Simulation summary

Crystal; System; Theory; Remark; H2O uptake energy of the bare film, normalised to the number of charge pairs placed on its faces (negative if favourable) [eV]
polar o-phase (Pca21) ZrO2 (011) film with 8 layers of metal ions and vacuum on both sides; polar axis c, 1×2 cell, with 1 × (OH⁻ added on the positive face and H⁺ added on the negative face) per 76 Å² cell; PBEsol on r²SCAN+rVV10 geometries; "not checked against measurements; includes the effect of the field from its faces' net charge; rough, as the bare film leaves this phase"; 0.666